Calculated properties

PBEsol run on wurtzite GaN alloyed with Y at 8.33% of the cation sites, (0001) film, -1% epitaxial strain, one Ga44Y4N48 SQS supercell, single-domain state (remark: not checked against measurements) finished: elastic constant C11 = 317 GPa, elastic constant C12 = 140 GPa, elastic constant C13 = 109 GPa, elastic constant C33 = 331 GPa, elastic constant C44 = 78 GPa
r2SCAN run on wurtzite AlN alloyed with B at 2.08% of the cation sites, fully relaxed, single Al47BN48 SQS, single domain (remark: not checked against measurements) finished: elastic constant C11 = 410 GPa, elastic constant C12 = 139 GPa, elastic constant C13 = 106 GPa, elastic constant C33 = 387 GPa, elastic constant C44 = 124 GPa
LDA run on polar orthorhombic (Pca21) Hf0.5Zr0.5O2 with Y on 6.25% of the cation sites, compensating vacancies on 1.56% of the O sites and uncompensated vacancies on 1.56% of the O sites, stress-free, one quasi-random Hf15Zr15Y2O62 cell, single domain, axis 1 the long one and 3 along the polarization as counted from fluorite (remark: not checked against measurements) finished: elastic constant C11 = 385 GPa, elastic constant C22 = 382 GPa, elastic constant C33 = 365 GPa, elastic constant C23 = 132 GPa, elastic constant C13 = 131 GPa, elastic constant C12 = 163 GPa
HSE06 run on Hf0.5Zr0.5O2:(Y,Ta) in the polar Pca2₁ phase, on 12.5% and 12.5% of cation sites respectively, no applied stress, random alloy modelled by one Hf12Zr12Y4Ta4O64 SQS, single-domain, axis convention: 1 the longest axis, 3 parallel to P on the fluorite-referenced branch (remark: not checked against measurements) finished: elastic constant C11 = 313 GPa, elastic constant C22 = 390 GPa, elastic constant C33 = 381 GPa, elastic constant C23 = 125 GPa, elastic constant C13 = 87 GPa, elastic constant C12 = 120 GPa
r2SCAN run on wurtzite ZnO alloyed with Cd at 25% of the cation sites, (0001) film, +2% epitaxial strain, one Zn36Cd12O48 SQS supercell, single-domain state (remark: not checked against measurements) finished: elastic constant C11 = 182 GPa, elastic constant C12 = 113 GPa, elastic constant C13 = 101 GPa, elastic constant C33 = 147 GPa, elastic constant C44 = 36 GPa
LDA run on wurtzite AlN alloyed with Gd at 33.3% of the cation sites, (0001) film, +1% epitaxial strain, one Al32Gd16N48 SQS supercell, single-domain state (remark: not checked against measurements) finished: elastic constant C11 = 240 GPa, elastic constant C12 = 126 GPa, elastic constant C13 = 120 GPa, elastic constant C33 = 220 GPa, elastic constant C44 = 73 GPa
HSE06 run on polar orthorhombic (Pca21) ZrO2 with Al on 12.5% of the cation sites, Ti on 6.25% of the cation sites and compensating vacancies on 3.12% of the O sites, stress-free, one quasi-random Zr26Al4Ti2O62 cell, single domain, axis 1 the long one and 3 along the polarization as counted from fluorite (remark: not checked against measurements; the polar phase is strongly distorted) finished: elastic constant C11 = 188 GPa, elastic constant C22 = 313 GPa, elastic constant C33 = 282 GPa, elastic constant C23 = 91 GPa, elastic constant C13 = 10 GPa, elastic constant C12 = 72 GPa
HSE06 run on hexagonal wurtzite AlN having Zn on 12.5% of its cation sites and compensating vacancies on 4.17% of its N sites, fully relaxed, single Al42Zn6N46 SQS, single domain (remark: not checked against measurements) finished: elastic constant C11 = 346 GPa, elastic constant C12 = 127 GPa, elastic constant C13 = 102 GPa, elastic constant C33 = 331 GPa, elastic constant C44 = 102 GPa
r2SCAN+rVV10 run on polar orthorhombic HfO2 (space group 29) with a cation-site Si fraction of 6.25%, (111) film with εxx = εyy = -1% in the film plane, one quasirandom Hf30Si2O64 supercell, monodomain, index 1 for the long axis, index 3 for the polarization direction relative to fluorite (remark: not checked against measurements) finished: elastic constant C11 = 336 GPa, elastic constant C22 = 416 GPa, elastic constant C33 = 413 GPa, elastic constant C23 = 152 GPa, elastic constant C13 = 116 GPa, elastic constant C12 = 145 GPa
r2SCAN run on yttrium-doped Hf0.5Zr0.5O2 in the polar Pca2_1 phase, Y on 6.25% of cation sites with compensating V_O on 1.56% of O sites, (111) film with εxx = εyy = +3% in the film plane, one quasirandom Hf15Zr15Y2O63 supercell, monodomain, index 1 for the long axis, index 3 for the polarization direction relative to fluorite (remark: not checked against measurements; the polar phase is strongly distorted) finished: elastic constant C11 = 173 GPa, elastic constant C22 = 328 GPa, elastic constant C33 = 341 GPa, elastic constant C23 = 83 GPa, elastic constant C13 = 25 GPa, elastic constant C12 = 37 GPa
HSE06 run on (Sr, Ge)-codoped w-GaN with Sr on 12.5% and Ge on 12.5% of cation sites, fully relaxed, single Ga36Sr6Ge6N48 SQS, single domain (remark: not checked against measurements) finished: elastic constant C11 = 276 GPa, elastic constant C12 = 119 GPa, elastic constant C13 = 94 GPa, elastic constant C33 = 299 GPa, elastic constant C44 = 76 GPa
PBEsol run on polar orthorhombic HfO2 (space group 29) with a cation-site Sn fraction of 6.25%, (001) film with εxx = εyy = -2% in the film plane, one quasirandom Hf30Sn2O64 supercell, monodomain, index 1 for the long axis, index 3 for the polarization direction relative to fluorite (remark: not checked against measurements) finished: elastic constant C11 = 449 GPa, elastic constant C22 = 405 GPa, elastic constant C33 = 418 GPa, elastic constant C23 = 150 GPa, elastic constant C13 = 139 GPa, elastic constant C12 = 197 GPa